DFT results

[NiCl4(H2O)2]²⁻ anion in water, octahedral, triplet
functional: B3LYP-D4/C-PCM with 12 explicit outer waters
remark: a species may have a lower form
average Ni–Cl bond length: 2.484 Å
mean bond length ⟨Ni–O_w⟩: 2.125 Å
number of hydrogen bonds accepted from the solute by outer-shell water molecules: 4
number of H-bonds accepted from outer-shell waters: 13